Simulation summary

Within hybrid DFT (HSE06), Fe on Si's site in 3C-SiC (F-43m) (3C polytype, charge +1, spin 1/2, about D2d symmetry, nucleus: Si with 4 C at 1.88 to 1.89 Å, 5.34 Å from the atom with the most spin, mean of 4 alike) (remark: the ground state is unsure; may be spin-contaminated; the isotropic part lacks core polarization) is found to have a ²⁹Si Fermi contact term of -1.60 MHz and an axial component b of the ²⁹Si hyperfine tensor (A∥ = a + 2b) of -0.10 MHz.
Within DD-PBE0 on HSE06 geometries, Au on Si's site next to S on Si's site in diamond cubic Si (Fd-3m) (charge +1, spin 1, about C3v symmetry, nucleus: Si with 4 Si at 2.35 to 2.36 Å, 5.93 Å from the atom with the most spin, mean of 6 alike) (remark: the ground state is unsure; the isotropic part lacks core polarization) is found to have a ²⁹Si Fermi contact term of -10.7 MHz and an axial component b of the ²⁹Si hyperfine tensor (A∥ = a + 2b) of -2.34 MHz.
Within PBEsol on HSE06 geometries, a silver substitutional on silicon in zincblende Si0.5Ge0.5 (an ordered alloy, charge -2, spin 1/2, about C1 symmetry, nucleus: Si with 4 Ge at 2.39 to 2.41 Å, 2.39 Å from the atom with the most spin) (remark: the isotropic part lacks core polarization) is found to have a ²⁹Si Fermi contact term of -8.12 MHz and an axial component b of the ²⁹Si hyperfine tensor (A∥ = a + 2b) of -2.74 MHz.